TiAgB in P-3m1 by DFT-r2SCAN -> mean Bader basin volume (Ti) 10.4 Å³, mean Bader basin volume (Ag) 20.1 Å³, mean Bader basin volume (B) 8.9 Å³
Sc6PtSn2 in P-62m by DFT-r2SCAN -> mean Bader basin volume (Sc) 13.8 Å³, mean Bader basin volume (Pt) 40.0 Å³, mean Bader basin volume (Sn) 40.9 Å³